Simulation summary

compound & space group & system & theory & remark & result \\
\hline
atomic H adsorbed on bare tetragonal SrTiO3(001), TiO2-ended & - & coverage of 0.83 nm⁻² & HSE06-D3//r²SCAN+rVV10 & not checked against measurements; the program warned about an electronic state; a self-trapped state could be lower; the gap nearly closes, so it's sensitive to the cell and method; the real surface's reconstruction is left out & adsorption energy (negative if bound) -2.47 eV; adsorption energy (against half a free H2 molecule) -0.20 eV \\
(0001)-oriented α-Al$_{2}$O$_{3}$ with its surface hydroxylated to 15.3 bridging OH per nm² & - & surface O atom (bonded to 2 Al, and to Hf of the adsorbate; accepting an H bond from O; level with the adsorbate-free surface's top heavy atom) beside the adsorbed product of the step O-H* + HfCl4 → O-HfCl3* + HCl, surface coverage 0.73 nm⁻² & r²SCAN ΔSCF on r²SCAN+rVV10 geometries & its lab check passed, but had no case like this; the product may have lower forms & core-level O 1s binding energy (from the vacuum level of the adsorbate-free surface, calibrated to one measured line) 534.13 eV; core-level O 1s binding-energy shift (relative to the substrate's own line) -0.11 eV; initial-state part of the O 1s shift (relative to the substrate's own line) 0.09 eV; final-state (screening) part of the O 1s shift (relative to the substrate's own line) -0.20 eV \\
amorphous oxide with a metal composition of In:Ga:Zn = 1:2:1 & - & Ga atom (neighbours O at 1.84, 1.89, 1.94, 2.04 and 2.04 Å; nearest metal Zn at 2.83 Å; 4.02 Å from the defect) at an O vacancy holding one H (charge 0; as H on metal; the missing O was bonded to 2 Ga and 1 Zn; nearest metals Ga at 1.6 Å, Zn at 2.1 Å, Ga at 2.3 Å, Ga at 3.1 Å and Zn at 3.1 Å) & r²SCAN & not checked against measurements; a learned potential made the glass; this method's Ga and In couplings were 30 to 70% too small in two measured radicals; the isotropic part lacks core polarization; this form is never the stable one in HSE06 & isotropic ⁶⁹Ga hyperfine coupling 27.1 MHz; principal ⁶⁹Ga hyperfine value (smallest in size) 24.9 MHz; principal ⁶⁹Ga hyperfine value (middle in size) 25.5 MHz; principal ⁶⁹Ga hyperfine value (largest in size) 31.0 MHz \\
I⁻ production by DEA to gas-phase CFI with CF as the neutral fragment & - & - & PBE0-D3(BJ)//ωB97X-D3(BJ) & not checked against measurements & thermochemical threshold energy at 0 K -0.94 eV \\
RhAl & Pm-3m & free-standing 1.05 nm thick (110) film, 5 atomic layers, with 8 Cl atoms/nm² adsorbed in an ordered layer on the top face, 300 K, current along [001] & r²SCAN & not checked against measurements; the adsorbed atoms are so close that they probably repel and overlap & ballistic conductance per width 7.92 G₀/nm; ballistic conductance per cross-sectional area 0.583 ×10¹⁵ S/m²; ratio to the bulk's ballistic conductance per area 1.24; ratio to the bulk's conductivity (at the same constant relaxation time) 0.996; ratio to the clean film's ballistic conductance (along the same crystal direction) 0.877 \\
h-BN & P63/mmc & S on N's site, with the pure elements as reservoirs & rev-vdW-DF2 with HSE06 band edges & not converged with the cell's size; not checked against measurements & formation energy with Fermi level in mid gap 4.76 eV; most stable charge with Fermi level in mid gap 1 e \\
the reaction TiCp2* → Ti(Cp)* + (Cp)* on Al-terminated Al3Ti(110) & - & - & harmonic transition-state theory on RPBE//rev-vdW-DF2 & - & log10 of the backward rate constant in s⁻¹ (300 °C, per site at unit coverages) 5.0 \\
cleavage of chlorine from surface-bound Nb(CH$_{3}$)$_{3}$Cl$_{2}$, with Nb(CH$_{3}$)$_{3}$Cl and Cl both staying adsorbed, on NbSi$_{2}$(10$\bar{1}$2) terminated by silicon & - & - & harmonic transition-state theory on RPBE//rev-vdW-DF2 & the barrier may be too low, as DFT didn't follow the whole path & log10 of the backward rate constant in s⁻¹ (300 °C, per site at unit coverages) 2.5; log10 of the reaction probability per collision from the gas (300 °C) -13.7 \\
the gas-phase reaction Sc(acac)3 → Sc(acac)2 + acac & - & acac: acetylacetonate & r²SCAN-D4//PBE0-D3(BJ) & not checked against measurements & reaction enthalpy at 298 K 422.5 kJ/mol \\
amorphous oxide of In and Zn in the atomic ratio 1:3 & - & O atom (bonded to 2 In and 2 Zn; to 3 In and 2 Zn without the defect; 3.57 Å from the defect) at interstitial H (charge -1; as a hydroxyl; nearest metals Zn at 2.4 Å, Zn at 2.4 Å, In at 2.5 Å, In at 2.6 Å and Zn at 3.4 Å) & LAK on r²SCAN geometries & such values missed their lab check; a learned potential made the glass; it may ionize in a larger cell; metals trap two of the electrons, and in HSE06 such forms are almost never as stable as charge +1 & quadrupole coupling C_Q of ¹⁷O 1.25 MHz \\
rearranged hydroxylated h-La$_{2}$O$_{3}$(0001) (OH-terminated) + 5.0 adsorbed HF/nm² & - & 1.20 nm² supercell & r²SCAN+rVV10 & a rebuilt layer, which a real surface needn't reach; from a provisional projection & mean H-La ICOHP (added H bonded to 1 La and 1 O) -0.24 eV; mean H-La bond order ICOBI (added H bonded to 1 La and 1 O) 0.02; mean H-O ICOHP (added H bonded to 1 La and 1 O) -9.33 eV; mean H-O bond order ICOBI (added H bonded to 1 La and 1 O) 0.70 \\
deprotonation of [SnCl(OH)$_{3}$(H$_{2}$O)$_{2}$] to [SnCl(OH)$_{4}$(H$_{2}$O)]⁻ and H⁺ in aqueous solution & - & - & DLPNO-CCSD(T)/CBS//B3LYP-D4 plus ωB97M-V/SMD solvation with no outer waters and a literature proton hydration energy & the same calculation in ωB97M-V/SMD missed its lab check; the method's mean absolute error on like measurements is 4.4 log units & pKa at 25 °C 5.3 \\
amorphous In-Ga-Zn oxide (In:Ga:Zn = 3:1:1) & - & O atom (neighbours In at 2.12 Å (which has 5 O), In at 2.21 Å (4 O), In at 2.23 Å (6 O), In at 2.24 Å (6 O); 2.43 Å from the defect) at an O vacancy holding one H (charge 0; as H on metal; the missing O was bonded to 2 In, 1 Ga and 1 Zn; nearest metals In at 2.0 Å, In at 2.1 Å, In at 2.5 Å, Zn at 2.6 Å and Ga at 3.2 Å) & HSE06 on r²SCAN geometries & a learned potential made the glass; this form is never the stable one in HSE06 & net s spin on the atom (in its PAW sphere) 0.007 electrons; net p spin on the atom (in its PAW sphere) 0.067 electrons \\
C & Fd$\bar{3}$m, no. 227 & (V$_{\mathrm{C}}$ + N$_{\mathrm{C}}$) complex, minimum-energy configuration at every charge state & DD-r²SCAN & - & lowest principal value of the elastic dipole (positive if it expands the crystal) (charge 0) -6.6 eV; middle principal value of the elastic dipole (positive if it expands the crystal) (charge 0) 0.4 eV; highest principal value of the elastic dipole (positive if it expands the crystal) (charge 0) 8.4 eV \\
4H-SiC & P63mc & vacancy of Si next to interstitial F, 4H polytype, charge 0, spin 3/2, on the hexagonal site of Si, about Cs symmetry, nucleus: C with 4 Si at 1.87 to 1.89 Å, 2.87 Å from the atom with the most spin, mean of 3 alike & DD-PBE0 on HSE06 geometries & a state with opposed spins is lower; not HSE06's ground state & isotropic ¹³C hyperfine coupling a 6.04 MHz; axial ¹³C hyperfine coupling b (A∥ = a + 2b) 1.37 MHz; net spin on the atom (in its Voronoi cell) 0.037 electrons \\
a 5-atom Re cluster on monolayer WSe2 & - & lowest form found, unreacted with the surface & r²SCAN+rVV10 & this method missed its lab check; rests on an intact structure that is metastable against reacting with the surface & binding energy per atom against isolated adatoms (positive if bound) 3.34 eV; energy to detach one atom as an isolated adatom 4.98 eV; energy to split into adsorbed clusters of 3 and 2 atoms 5.59 eV \\
Mo(CH3C(CH2)(CH3)N)((CH3)3CN)(N(CH3)2)2 adsorbed on Mo(110) & - & - & rev-vdW-DF2 & some starts fell apart, so it may be short-lived & longest Mo-N bond length within the adsorbate 2.23 Å; longest C-N bond length within the adsorbate 1.53 Å \\
gas-phase dissociative ionization e⁻ + MoCpH(CO) → MoH(CO) + Cp⁺ + 2 e⁻ & - & - & r²SCAN-D4//ωB97X-D3(BJ) & not checked against measurements & thermochemical threshold energy at 0 K 12.02 eV \\
second intermediate in the aqueous cleavage of the V-O bond of VO(OH)2-OVO(OH)2 (a cluster model of V2O5) by H2O2 (keeping its O-O bond) & - & 3 further explicit waters, etchant at 1 mol/L, a path on which the metal first binds the new group; at this point: with the bond whole and a new group other than water on the metal & ωB97M-V/SMD//B3LYP-D4 & - & V-O Wiberg bond order (bond to the leaving group) 0.67; intrinsic atomic orbital charge on the central V 1.43 e; intrinsic atomic orbital charge on the leaving O -0.77 e \\
an isolated pair of neutral Na and Ta atoms & - & lowest electronic state found & scalar-relativistic r²SCAN & - & energy of the next electron configuration found above the lowest (0.3 Å apart) 0.47 eV; energy of the next electron configuration found above the lowest (0.35 Å apart) 0.58 eV; energy of the next electron configuration found above the lowest (0.4 Å apart) 0.53 eV; energy of the next electron configuration found above the lowest (0.45 Å apart) 0.50 eV; energy of the next electron configuration found above the lowest (0.5 Å apart) 0.55 eV; energy of the next electron configuration found above the lowest (0.6 Å apart) 0.42 eV \\
amorphous oxide with a metal composition of In:Ga:Zn = 1:1:2 & - & In atom (neighbours O at 2.08, 2.11 and 2.15 Å; nearest metal Zn at 2.70 Å; 2.45 Å from the defect) with the most spin in its sphere at an O vacancy holding one H (charge 0; as H on metal; the missing O was bonded to 1 In, 1 Ga and 2 Zn; nearest metals Ga at 1.8 Å, Zn at 2.3 Å, In at 2.5 Å, Zn at 2.5 Å and Ga at 3.4 Å) & HSE06 on r²SCAN geometries & not checked against measurements; a learned potential made the glass; this method's Ga and In couplings were 30 to 70% too small in two measured radicals; the isotropic part lacks core polarization; this form is never the stable one in HSE06 & isotropic ¹¹⁵In hyperfine coupling 5658 MHz; principal ¹¹⁵In hyperfine value (smallest in size) 5556 MHz; principal ¹¹⁵In hyperfine value (middle in size) 5562 MHz; principal ¹¹⁵In hyperfine value (largest in size) 5858 MHz \\
the reaction cyclo[C(O)CH2CHCHCHCHCHCH]* + O* → cyclo[C(O)CHCHCHCHCHCHCH]* + OH* on Cu(111) & - & - & RPBE//rev-vdW-DF2 & not checked against measurements & reaction energy (each species adsorbed separately) -0.30 eV \\
free-standing (001) slab of polar orthorhombic (Pca21) ZrO$_{2}$ with 8 cation layers & - & bulk polarization along c, pristine surfaces, named by the polarization of the unrelaxed slab & r²SCAN on r²SCAN+rVV10 geometries & not checked against measurements & energy of the crystal that it was cut from relative to the bulk monoclinic (P21/c) phase 50.0 meV per cation \\
the reaction SiCl* + H* → HCl* + Si* on Rh(211) & - & - & harmonic transition-state theory on rev-vdW-DF2 & this method missed its lab check on barriers; the path may rise further; only an estimate, as no saddle converged; a reactant or product has no intact minimum & log10 of the forward rate constant in s⁻¹ (200 °C, per site at unit coverages) -17.1; log10 of the forward rate constant in s⁻¹ (300 °C, per site at unit coverages) -11.6; log10 of the forward rate constant in s⁻¹ (400 °C, per site at unit coverages) -7.8 \\